Computed values

We ran r²SCAN on Cl_i at the core of the undissociated screw dislocation in elemental silicon (Si) (space group Fd-3m) (Burgers vector 1/2⟨110⟩, line along ⟨110⟩, core structure: glide set, reconstructed with a double period, one defect per 15.4 Å of line) and found that its dNN(Cl), bulk, q = +1 is 2.14 Å and its Lowdin charge of Cl, bulk defect in charge state +1 is 0.00 e.